Computed values

| compound | space group | method | result |
|---|---|---|---|
| In12PdSc4 | Im-3m, no. 229 | DFT-r2SCAN | mean Bader charge (Sc) 1.40 e; mean Bader charge (Pd) -0.88 e; mean Bader charge (In) -0.39 e |
| Ga6IrRu5 | Immm, no. 71 | DFT-r2SCAN | absorption of a small sphere in water (400 to 700 nm) 18 μm²/μm³; absorption of a small sphere in water (700 to 1350 nm) 11 μm²/μm³ |
| Mg3Cr4P6O24 | P-1, no. 2 | r2SCAN+U | elastic constant (C11) 341 GPa; elastic constant (C12) 70.5 GPa; elastic constant (C13) 70.0 GPa; elastic constant (C22) 225 GPa; elastic constant (C23) 102 GPa; elastic constant (C33) 205 GPa |
| In2Pt | C2/m, no. 12 | DFT-r2SCAN | mean Bader basin volume (Pt) 23.3 Å³; mean Bader basin volume (In) 19.7 Å³ |
| C7H11NOS | P-1 | r2SCAN+rVV10 | mean Bader charge (C) 0.25 e; mean Bader charge (H) 0.09 e; mean Bader charge (O) -1.27 e; mean Bader charge (N) -1.34 e; mean Bader charge (S) -0.08 e |
| FrZnNiF6 | Imma | DFT-HSE06 | calculated band gap 2.94 eV |
| Cs2Sc2TiS6 | C2/m | DFT-HSE06 | calculated least direct gap 2.29 eV; calculated band gap with spin-orbit coupling 1.94 eV |
| Sn3Ga3In | R-3, no. 148 | DFT-r2SCAN | quadrupole coupling size (Ga) 15.4 MHz; highest NQR line (Ga) 8.87 MHz; field gradient Vzz (Sn) 2.33 ×10²¹ V/m²; field gradient's asymmetry (Sn) 0.80 |